Calculated properties

r2SCAN+D3(BJ) run on monoclinic O6 Sc1 Sr2 Zr1 (#12), oxygen-site nitrogen (3-fold site), 1 of 18 replaced (remark: doubtful: it includes the strain energy of another functional's geometry) finished: ΔE_sub = 5.17 eV
r2SCAN+rVV10 run on triclinic Cl3 Mo1 S1 (#2), sulfur-site phosphorus, 1 of 8 replaced (remark: doubtful: it includes the strain energy of another functional's geometry) finished: ΔE_sub = 0.72 eV
PBEsol run on rock-salt BaO (Fm-3m), Ge substituting for O, 1 in 27 finished: ΔE_sub = 7.70 eV
HSE06 run on monoclinic ordered GaP0.375As0.625 (#8), phosphorus-site selenium (site 3 of 3), 1 of 6 replaced (remark: doubtful: it includes the strain energy of another functional's geometry) finished: ΔE_sub = 0.87 eV
optPBE-vdW run on monoclinic Bi2 O4 Sr1 (#12), bismuth-site palladium (site 2 of 2), 1 of 8 replaced (remark: doubtful: it includes the strain energy of another functional's geometry) finished: ΔE_sub = 2.71 eV
optB86b-vdW run on L12 Au3Cu, gold-site bismuth, 1 of 24 replaced (remark: doubtful: it includes the strain energy of another functional's geometry) finished: ΔE_sub = 0.85 eV
r2SCAN run on stannite copper cadmium germanium selenide (#121), selenium-site nitrogen, 1 of 16 replaced finished: ΔE_sub = 2.11 eV
r2SCAN+SOC run on L10 VIr (P4/mmm), Mo substituting for Ir, 1 in 16 finished: ΔE_sub = 1.26 eV
BEEF-vdW run on anti-bixbyite trimagnesium dinitride, magnesium-site beryllium, 1 of 24 replaced (remark: doubtful: it includes the strain energy of another functional's geometry) finished: ΔE_sub = 0.58 eV
MACE-MPA-0 (machine-learned potential) run on kesterite CZGeS (#82), germanium-site rhodium, 1 of 4 replaced finished: ΔE_sub = 1.16 eV
r2SCAN run on La2MnIr4As3 (C222), Sb substituting for As (4-fold site), 1 in 9 (remark: not the ground state) finished: ΔE_sub = 0.30 eV
WC run on RhPdGa (I4mm), Au substituting for Pd, 1 in 9 (remark: doubtful: it includes the strain energy of another functional's geometry) finished: ΔE_sub = 0.47 eV